Compound, System, Functional, Result
aluminum nitride (AlN), "C-Ti pair (C_N–Ti_Al), charge +1, spin 1/2, about C3v symmetry, nucleus: N with 4 Al at 1.89 to 1.93 Å, 5.04 Å from the atom with the most spin", hybrid DFT (HSE06), isotropic ¹⁴N hfcc 0.29 MHz; dipolar hyperfine coupling T of ¹⁴N (A∥ = A_iso + 2T) 0.32 MHz; C_Q(¹⁴N) 0.23 MHz; quadrupole asymmetry parameter 0.00; net spin within the atom's Voronoi cell 0.005 electrons; p-projected spin magnetization within the atom's PAW sphere 0.003 electrons
gallium nitride (GaN), "Sr substituting for Ga (Sr_Ga), charge +1, spin 1, about Cs symmetry, nucleus: N with 3 Ga at 1.96 to 1.99 Å and 1 Sr at 2.34 Å, with the most spin, mean of 2 alike", PBEsol on HSE06 geometries, isotropic ¹⁴N hfcc 7.62 MHz; dipolar hyperfine coupling T of ¹⁴N (A∥ = A_iso + 2T) 11.1 MHz; C_Q(¹⁴N) 1.07 MHz; net spin within the atom's Voronoi cell 0.474 electrons